Simulation summary

Calculations on YMoF₆ (yttrium molybdenum fluoride) (R-3, No. 148) with r2SCAN+U yield a mean Mo spin magnetic moment including the spin polarization it induces of 3 Bohr magnetons. Calculations on CrCo2Zn2 (I4/mmm) with r²SCAN yield a mean Cr spin magnetic moment including the spin polarization it induces of 1.37 Bohr magnetons and a mean Co spin magnetic moment including the spin polarization it induces of 1.14 Bohr magnetons. With r²SCAN, we obtain for TlMn₃I₈ (thallium manganese iodide) (R-3m, No. 166) a mean Mn spin magnetic moment including the spin polarization it induces of 4.87 Bohr magnetons. With r2SCAN+rVV10, we obtain for C₁₀H₈Cl₂MnN₂ (Pban, No. 50) a mean Mn spin magnetic moment including the spin polarization it induces of 5 Bohr magnetons. With r²SCAN, we obtain for MnCr₂SbO₈ (Cmmm, No. 65) a mean Mn spin magnetic moment including the spin polarization it induces of 2.79 Bohr magnetons and a mean Cr spin magnetic moment including the spin polarization it induces of 2.4 Bohr magnetons. With r²SCAN, we obtain for LiOsF₆ (lithium osmium fluoride) (R-3, No. 148) a mean Os spin magnetic moment including the spin polarization it induces of 3 Bohr magnetons. Calculations on intermetallic Ni₄IrCu₄ (I4/mmm, No. 139) with r²SCAN yield a mean Ni spin magnetic moment including the spin polarization it induces of 0.50 Bohr magnetons and a mean Ir spin magnetic moment including the spin polarization it induces of 0.60 Bohr magnetons. With r2SCAN+U, we obtain for RbEuBr3 (I4/mcm) a mean Eu spin magnetic moment including the spin polarization it induces of 6.96 Bohr magnetons.